Computed values

Within r2SCAN meta-GGA, tetragonal FeGe<sub>2</sub> [I4/mcm] is found to have a magnetic moment of 0.00 μB per atom.
tetragonal Zr<sub>4</sub>NbTe<sub>4</sub> [I4/m] was studied in r2SCAN meta-GGA, where its optical reflectivity R at 450 nm equals 38 %, its optical reflectivity R at 550 nm equals 44 %, its optical reflectivity R at 633 nm equals 51 % and its optical reflectivity R at 650 nm equals 52 %.